{"compound": "tetragonal La₂ZrTiSi₂", "space_group": "P4̄m2, tetragonal", "method": "r2SCAN", "calculated energy band gap [eV]": 0.00}
{"compound": "VFeNi2", "space_group": "P4/mmm", "method": "PBEsol", "remark": "doubtful", "cell volume per atom [Å³/atom]": 10.8}